First-principles data

SG4 run on Cu5In in P-62m, (10-10) surface, 7.9 Å film finished: density of states within about 0.2 eV of the Fermi level = 0.370 states/eV per atom
r²SCAN run on orthorhombic La3PSe2 in Immm, (001) slab, slab thickness = 12.8 Å finished: mean distance to the nearest neighbour = 2.968 Å, distance between the film's outermost nuclei = 10.93 Å, shortest distance between two atoms = 2.855 Å
GGA-PBEsol run on CaSb2F12, neutral F vacancy (site 5 of 6) in a sheet, 30-atom cell (remark: doubtful) finished: ionization potential = 7.70 eV
HSE run on hexagonal Sr3PtIn3Sn2 in P-62m (remark: doubtful: it includes the strain energy of another functional's geometry) finished: formation energy = -0.67 eV per atom
GGA-PBEsol run on rhombohedral HfSc3Zn2Al6 in R3m finished: volume = 17.1 Å³ per atom
r²SCAN run on Zr2GaC in P63/mmc, (10-10) surface, 14.3 Å film finished: work function = 3.72 eV
SCAN run on rhombohedral Ni3InSnS2 in R-3m, neutral Sn_In defect, 28-atom supercell finished: density of states within about 0.4 eV of the Fermi level = 0.447 states/eV per atom
GGA-PBEsol run on fluorite-type PtSn2, W_Sn defect, 1/16 substitution finished: density of states within about 0.4 eV of the Fermi level = 0.435 states/eV per atom
HSE12 run on CdHgZn2Te4 in Cm, (010) surface, 4.4 Å film finished: ionization potential = 6.16 eV
PBEsol+DMFT run on trigonal Ba3RuCu2O9 in P-3m1, neutral Va_Cu defect, 30-atom supercell finished: largest lasting moment of a d shell in the paramagnet = 1.870 μB, largest instantaneous moment of a d shell = 2.314 μB
LDA run on hexagonal CaHg2 in P6/mmm finished: density of states within about 0.2 eV of the Fermi level = 0.491 states/eV per atom, mean Fermi velocity = 5.896 10⁵ m/s
SOGGA run on tetragonal Mg4ScSe5 in I4/mmm, (001) slab, slab thickness = 13.7 Å finished: density of states within about 0.2 eV of the Fermi level = 0.275 states/eV per atom
GGA-PBEsol run on tetragonal Cu2ZnSnSe4 in I-42m, Mn_Cu defect, 1/8 substitution finished: substitution energy = 0.35 eV
r²SCAN run on elpasolite Cs2NaYCl6 finished: bulk modulus = 22 GPa
r²SCAN run on Rh2Co2Hg2AlGa in P-4m2 (remark: doubtful: it includes the strain energy of another functional's geometry) finished: energy of mixing from RhCoHgAl and RhCoHgGa in the F-43m structure = -1.258 meV/atom
r²SCAN run on orthorhombic Ti3NbGe8 in C222, neutral Va_Ge defect (next to 5 Ge, 1 Nb and 4 Ti), 24-atom cell, chemical potentials of the pure elements finished: formation energy = 1.45 eV